Crystal & System & Functional & Remark & Thermochemical onset at 0 K [eV] \\
\hline
the gas-phase dissociative electron attachment e⁻ + TiF3(NMe2) → TiF2(NMe2)⁻ + F & - & ωB97M-V//ωB97X-D3(BJ) & not checked against measurements; a ground state's spin is unsure & 5.21 \\
gas-phase dissociative electron attachment e⁻ + Ni(EtCp)F → Ni(EtCp)⁻ + F & - & PBE0-D3(BJ)//ωB97X-D3(BJ) & not checked against measurements; a ground state's spin is unsure & 4.50 \\
gas-phase electron-impact dissociative ionization e + WF$_2$(NH$_2$) → WF$_2$⁺ + NH$_2$ + 2e & - & r²SCAN-D4//ωB97X-D3(BJ) & not checked against measurements; a ground state's spin is unsure & 12.27 \\
reaction AlH(CF$_3$)(g) + e⁻ → AlH(g) + CF$_3$⁺(g) + 2e⁻ & - & r²SCAN-D4//ωB97X-D3(BJ) & not checked against measurements & 11.12 \\
gas-phase dissociative electron attachment e⁻ + n-C3F7I → CF3CF2CFI⁻ + F & parent molecule: heptafluoro-1-iodopropane & ωB97M-V//ωB97X-D3(BJ) & not checked against measurements & 2.48 \\
gas-phase ion-pair formation e⁻ + Hf(NMe2)2(OH)2 → Hf(NMe2)(OH)2⁺ + NMe2⁻ + e⁻ & - & B2GP-PLYP-D3(BJ)//ωB97X-D3(BJ) & not checked against measurements & 9.50 \\
gas-phase dissociative ionization e⁻ + GaMe(nBu) → Ga(nBu) + CH3⁺ + 2 e⁻ & - & PBE0-D3(BJ)//ωB97X-D3(BJ) & not checked against measurements & 11.50 \\
e⁻ + N$_2$F$_2$ → [NF]⁻ + NF (DEA, gas phase) & parent molecule: difluorodiazene & PBE0-D3(BJ)//ωB97X-D3(BJ) & not checked against measurements & 3.65 \\